Computed values

HSE06 run on rhombohedral Ga2Ti5N3 (#166), hafnium dopant on a titanium site (Hf_Ti) (site 1 of 3), 6.67% Hf finished: density of states within about 0.4 eV of the Fermi level = 0.346 states/eV per atom
HSE06 run on Mg6Y2Zr (P6/mmm) (remark: doubtful: it includes the strain energy of another functional's geometry) finished: formation energy = 0.0 eV per atom